DFT results

Crystal	Space group	observed	Functional	Result
Tm2Ir3Ga9	Cmcm	-	r2SCAN	density 11.23 g/cm³; energy above competing phases -67 meV/atom; states at Fermi level 0.25 per eV per atom
Ge2SbTe4	C2/m, No. 12	Ge2SbTe4 (amorphous): density 5.9 g/cm³ (film, X-ray reflectometry)	r²SCAN+rVV10	density 6.12 g/cm³; energy above competing phases 87 meV/atom; cohesive energy 3.00 eV/atom; states at Fermi level 0.36 per eV per atom
lithium dysprosium oxide (LiDyO2)	Pnma, No. 62	-	r²SCAN0	density 6.86 g/cm³; energy above competing phases -6 meV/atom
lanthanum bismuth oxide (La5Bi2O12)	C2/m, No. 12	-	r2SCAN	density 6.84 g/cm³; energy above competing phases 83 meV/atom; cohesive energy 5.86 eV/atom; states at Fermi level 0.12 per eV per atom
palladium gold selenide (PdAuSe4)	P2/m, No. 10	-	r2SCAN	density 7.57 g/cm³; energy above competing phases 4 meV/atom; cohesive energy 3.14 eV/atom; states at Fermi level 0.43 per eV per atom
cadmium gallium oxide (CdGa5O8)	F-43m, No. 216	-	r2SCAN	density 6.26 g/cm³; energy above competing phases 127 meV/atom; cohesive energy 4.54 eV/atom; states at Fermi level 0.09 per eV per atom
strontium thorium telluride (SrTh2Te5)	P2_1/c, No. 14	-	r²SCAN+rVV10	density 7.36 g/cm³; energy above competing phases -14 meV/atom; cohesive energy 4.99 eV/atom
lanthanum nitride (La6N5)	C2/m, No. 12	-	r2SCAN	density 6.70 g/cm³; energy above competing phases -1 meV/atom; cohesive energy 5.73 eV/atom; states at Fermi level 0.31 per eV per atom
titanium telluride (Ti5Te4)	I4/m, No. 87	-	r2SCAN	density 5.97 g/cm³; energy above competing phases -83 meV/atom; cohesive energy 4.40 eV/atom; states at Fermi level 0.52 per eV per atom
strontium indium oxide (SrIn2O4)	P2_1/c, No. 14	-	r2SCAN	density 6.02 g/cm³; energy above competing phases 134 meV/atom; cohesive energy 4.67 eV/atom
vanadium tungsten oxide (VWO4)	Pbcn, No. 60	-	r²SCAN+U	density 7.79 g/cm³; energy above competing phases 51 meV/atom; states at Fermi level 0.06 per eV per atom
Sr2LuPaO6	P21/c	-	r2SCAN	density 7.38 g/cm³; energy above competing phases -28 meV/atom; cohesive energy 6.78 eV/atom
indium vanadium oxide (In2V2O7)	Fd-3m, No. 227	-	r²SCAN+U	density 6.18 g/cm³; energy above competing phases 69 meV/atom
InAsSe	Pnma, No. 62	-	r²SCAN+rVV10	density 5.61 g/cm³; energy above competing phases 17 meV/atom; cohesive energy 3.24 eV/atom
Ca5Si7	Cmcm	-	vdW-DF-cx	density 2.54 g/cm³; energy above competing phases 26 meV/atom; states at Fermi level 0.47 per eV per atom
Rb2Zn3SiP4	Ibam, No. 72	-	r²SCAN+rVV10	density 3.90 g/cm³; energy above competing phases -10 meV/atom; cohesive energy 3.07 eV/atom
thorium carbide (Th2C)	R-3m, No. 166	-	r2SCAN	density 10.51 g/cm³; cohesive energy 6.75 eV/atom; states at Fermi level 0.74 per eV per atom
bismuth rhenium oxide (BiRe2O6)	C2/c, No. 15	-	r2SCAN	density 10.26 g/cm³; energy above competing phases -12 meV/atom; cohesive energy 5.44 eV/atom; states at Fermi level 0.25 per eV per atom
CdZn4Se4S	Imm2, No. 44	-	r²SCAN+rVV10	density 5.24 g/cm³; energy above competing phases 13 meV/atom; cohesive energy 3.02 eV/atom
thallium hafnium telluride (Tl2HfTe3)	P2_1/m, No. 11	-	r²SCAN+rVV10	density 8.15 g/cm³; energy above competing phases 1 meV/atom; cohesive energy 3.82 eV/atom
Ag2ZnSiS4	Pc	density 4.366 g/cm³ (monoclinic, calculated from X-ray cell)	r²SCAN+rVV10	density 4.42 g/cm³; energy above competing phases -12 meV/atom; cohesive energy 3.75 eV/atom
calcium indium oxide (Ca9In3O2)	P-3m1, No. 164	-	r2SCAN	density 3.40 g/cm³; energy above competing phases 24 meV/atom; cohesive energy 3.48 eV/atom; states at Fermi level 0.48 per eV per atom
Hf4ZrC4	I4/m	-	r2SCAN	density 11.21 g/cm³; energy above competing phases 28 meV/atom; cohesive energy 7.87 eV/atom; states at Fermi level 0.21 per eV per atom
ordered Hf0.8Zr0.2N	R-3m, No. 166	-	r2SCAN	density 12.44 g/cm³; energy above competing phases 42 meV/atom; cohesive energy 7.40 eV/atom; states at Fermi level 0.31 per eV per atom